Q: What does PET-OMat-S (machine-learned potential) give for Mn8Co10NiPd (I4/mmm)?
A: The energy relative to the composition-weighted average of Mn4Co5Ni and Mn4Co5Pd in their P4/mmm forms is 7.019 meV per atom.